DFT results

c-silicon, Cu interstitial, electrically neutral, paramagnetic with 1 unpaired e⁻; DFT-PBEsol; distance from Cu to Si (the 4 nearest Si) 2.42 Å; distance from Cu to Si (the 5th to 10th nearest Si) 2.73 Å